Nb3SnSe2S6, sheet, +1.5% biaxial strain in its plane | DFT-PBE | work function 5.5 eV
Re₂Se₂STe, nanosheet | DFT-PBE (remark: doubtful) | work function 3.9 eV
YCI, nanosheet, biaxial strain ε∥ = +1.2% | revPBE | work function 4.3 eV
Ta₂Se₃S, nanosheet | DFT-PBEsol | work function 4.8 eV
NbS2, sheet, +3% uniaxial strain in its plane, at right angles to a shortest lattice vector, other dimensions held | DFT-PBEsol | work function 6.1 eV
HfSnSe₄, nanosheet | DFT (LDA) | work function 6.0 eV
YZrCl₂, nanosheet, biaxial strain ε∥ = +3.6% | DFT (LDA) (remark: doubtful) | work function 5.0 eV
Ti₂SSe₃, nanosheet, -0.75% in-plane uniaxial strain perpendicular to the shortest lattice vector | DFT-PBE | work function 5.3 eV
C, sheet, +1% uniaxial strain in its plane, at right angles to a shortest lattice vector | DFT-r2SCAN (remark: doubtful) | work function 4.3 eV
TiSnSe₄, nanosheet, biaxial strain ε∥ = +4% | DFT-PBEsol | work function 6.0 eV
AlVTe₄, nanosheet, biaxial strain ε∥ = -1.6% | DFT-PBEsol | work function 4.8 eV
TeMoO₆, nanosheet | DFT-PBEsol (remark: doubtful) | work function 7.9 eV
NbSSe, nanosheet | DFT-PBE (remark: doubtful) | work function 5.9 eV
HfZrSe10, sheet, -0.5% biaxial strain in its plane | vdW-DF-cx | work function 5.0 eV
Ta2Nb2TeSe7, sheet | DFT-PBEsol (remark: doubtful) | work function 4.9 eV
TiSnTaSe₆, nanosheet, in the TiSnTaS₆ lattice | optB88-vdW (remark: doubtful) | work function 5.2 eV
TiSnSSe₃, nanosheet, uniaxially strained by +2% along a shortest lattice vector, transverse dimensions unchanged | DFT (LDA) | work function 5.7 eV
FeS, nanosheet, -0.75% in-plane uniaxial strain perpendicular to the shortest lattice vector | optB88-vdW | work function 4.9 eV
LaBr2, sheet, +1% biaxial strain in its plane | DFT-PBEsol | work function 4.0 eV
LaZrBr2, sheet, +1.2% biaxial strain in its plane | DFT-r2SCAN (remark: doubtful) | work function 4.3 eV
Sn4S5Te2Se, sheet | DFT-r2SCAN (remark: doubtful) | work function 5.3 eV
Sn₂VSe₆, nanosheet | DFT-r2SCAN | work function 5.8 eV
ZrMoSe₂Te₂, nanosheet | HSEsol (remark: doubtful: this k-mesh is coarse for a metal) | work function 4.8 eV
As, nanosheet, biaxial strain ε∥ = -1% | DFT-PBEsol (remark: doubtful) | work function 3.9 eV
Zr₂VS₄Se₂, nanosheet | DFT-PBE | work function 5.8 eV
LuLaTe₆, nanosheet | DFT-PBE (remark: doubtful) | work function 5.0 eV
TiSnS₄, nanosheet | DFT-PBE (remark: doubtful) | work function 6.4 eV
NbW₂S₃Se₃, nanosheet | DFT-r2SCAN | work function 5.6 eV
SnMo₂S₄TeSe, nanosheet | DFT-PBEsol (remark: doubtful) | work function 5.1 eV
NbWTe₄, nanosheet, biaxial strain ε∥ = +3% | DFT-PBE | work function 5.0 eV
VWS₂Se₂, nanosheet, +4% in-plane uniaxial strain perpendicular to the shortest lattice vector | DFT-PBE (remark: doubtful) | work function 5.7 eV
CuFeCl₄, nanosheet, biaxial strain ε∥ = -0.5% | DFT-PBE | work function 6.3 eV